* amorphous HfSiO<sub>4</sub>, Ru<sub>i</sub>, mean over sites: r²SCAN (remark: the same calculation in HSE06 failed its lab check; a learned potential made the glass) (2+/3+) CTL above the VBM 1.00 eV, (+/2+) CTL above the VBM 2.20 eV, (0/+) CTL above the VBM 2.78 eV